DFT results

| Formula | Symmetry | System | Method | Remark | Seebeck coefficient at 300 K (doping 1e+18 per cm³) [μV/K] | Seebeck coefficient at 300 K (doping 1e+19 per cm³) [μV/K] | Seebeck coefficient at 300 K (doping 1e+20 per cm³) [μV/K] | Seebeck coefficient at 300 K (doping 1e+21 per cm³) [μV/K] |
|---|---|---|---|---|---|---|---|---|
| Ca<sub>2</sub>Ir<sub>2</sub>Si | C2/c, no. 15 | p-type conduction | r2SCAN with spin–orbit coupling | The undoped crystal's own electrons and holes change the coefficient by 10 μV/K or more up to 10²¹ per cm³ at 300 K, up to 10²¹ at 600 K and up to 10²¹ at 900 K, and the second set's often at heavier doping and lower temperature too. Those values, of which some even have their sign reversed, hang on the overlap, and on giving electrons and holes the same relaxation time. HSE06 gives these bands no gap | -9 | -9 | -10 | -13 |